r2SCAN+D3(BJ) gives a F-on-O substitution in alpha-SnO (1 in every 16 substituted) a density of states within about 0.4 eV of the Fermi energy of 0.066 states/eV per atom.

PBE+D3(BJ) predicts that neutral Te on the S site in Sb2SSeTe (space group R3m, no. 160) (35-atom supercell) has an average nearest-neighbor outward relaxation at the defect site of 0.147 Å and a largest atomic shift in the host crystal of 0.160 Å.